First-principles data

With r²SCAN+rVV10, we obtain for wurtzite AlN with Mg on 12.5% of the cation sites and Ge on 12.5% of the cation sites (stress-free, one quasi-random Al36Mg6Ge6N48 cell, single domain) (remark: this method missed its lab check) a piezoelectric constant d33 of 5.3 pm/V, a piezoelectric constant d31 of -2.2 pm/V, a piezoelectric constant d15 of -3.0 pm/V and a piezoelectric constant d33,f of a clamped film (along c) of 4.04 pm/V. Calculations on wurtzite-type AlN with charge-balanced vacancy concentrations of 4.17% on the cation sublattice and 4.17% on the N sublattice (σ = 0, Al46N46 supercell, monodomain) with PBEsol yield a piezoelectric constant d33 of 7.6 pm/V, a piezoelectric constant d31 of -2.9 pm/V, a piezoelectric constant d15 of -2.8 pm/V and a piezoelectric constant d33,f of a clamped film (along c) of 5.61 pm/V. Calculations on vacancy-compensated Zn-doped wurtzite GaN (Zn on 12.5% of cation sites, vacancies on 4.17% of N sites) (zero stress, one Ga42Zn6N46 special quasirandom structure (SQS), single-domain) with LDA (remark: the same calculation in r2SCAN+rVV10 missed its lab check) yield a piezoelectric constant d33 of 3.2 pm/V, a piezoelectric constant d31 of -1.8 pm/V, a piezoelectric constant d15 of -4.0 pm/V and a piezoelectric constant d33,f of a clamped film (along c) of 2.30 pm/V. Calculations on B-doped wurtzite AlN with B on 25% of cation sites (zero stress, one Al36B12N48 special quasirandom structure (SQS), single-domain) with HSE06 (remark: the same calculation in r2SCAN+rVV10 missed its lab check) yield a piezoelectric constant d33 of 3.9 pm/V, a piezoelectric constant d31 of -1.9 pm/V, a piezoelectric constant d15 of -1.3 pm/V and a piezoelectric constant d33,f of a clamped film (along c) of 2.83 pm/V. With LDA, we obtain for polar orthorhombic HfO2 (space group Pca2_1) with 6.25% of the cations replaced by Sc and 3.12% by W (zero external stress, one Hf29Sc2WO64 SQS supercell, one domain, index 1 for the long axis and 3 for the polar axis, pointing along P relative to fluorite) (remark: not checked against measurements) a piezoelectric constant d33 of -2.5 pm/V, a piezoelectric constant d31 of -2.0 pm/V, a piezoelectric constant d32 of -1.8 pm/V, a piezoelectric constant d15 of -2.0 pm/V, a piezoelectric constant d24 of 7.6 pm/V and a piezoelectric constant d33,f of a clamped film (along c) of -3.77 pm/V. Calculations on wurtzite GaN alloyed with Ca and Ta at 16.7% and 8.33% of the cation sites, respectively (zero stress, one Ga36Ca8Ta4N48 special quasirandom structure (SQS), single-domain) with r²SCAN+rVV10 (remark: this method missed its lab check) yield a piezoelectric constant d33 of 6.8 pm/V, a piezoelectric constant d31 of -3.0 pm/V, a piezoelectric constant d15 of -4.9 pm/V and a piezoelectric constant d33,f of a clamped film (along c) of 4.19 pm/V. Calculations on Y-doped wurtzite AlN (8.33% of cations replaced), dopants in full columns along [0001] (σ = 0, Al44Y4N48 supercell, monodomain) with r2SCAN (remark: the same calculation in r2SCAN+rVV10 missed its lab check) yield a piezoelectric constant d33 of 5.6 pm/V, a piezoelectric constant d31 of -2.4 pm/V, a piezoelectric constant d15 of -3.3 pm/V and a piezoelectric constant d33,f of a clamped film (along c) of 4.18 pm/V. With r2SCAN, we obtain for polar orthorhombic ZrO2 (space group Pca2_1) with 3.12% of the cations replaced by Zn and 3.12% by Mo (zero external stress, one Zr30ZnMoO64 SQS supercell, one domain, index 1 for the long axis and 3 for the polar axis, pointing along P relative to fluorite) (remark: not checked against measurements) a piezoelectric constant d33 of -2.9 pm/V, a piezoelectric constant d31 of -12.1 pm/V, a piezoelectric constant d32 of -3.9 pm/V, a piezoelectric constant d15 of -6.7 pm/V, a piezoelectric constant d24 of 8.3 pm/V and a piezoelectric constant d33,f of a clamped film (along c) of -6.23 pm/V.